First-principles data

[r2SCANh] Li2MgS2 (space group P-3m1): calculated Eg (direct) = 5.17 eV, ρ = 2.12 g/cm^3, energy above the convex hull of competing phases = 22 meV atom⁻¹
[HSE06] Tm(OH)₃ (space group R3c) (remark: 4f levels left out): calculated Eg (direct) = 6.21 eV
[HSE06+D3] LaBiS₃ (lanthanum bismuth sulfide) (space group Cmcm): calculated Eg (direct) = 1.68 eV, ρ = 6.08 g/cm^3, energy above the convex hull of competing phases = 41 meV atom⁻¹
[HSE06] NaMnF₄ (sodium manganese fluoride) (space group P2₁/c): calculated Eg (direct) = 3.95 eV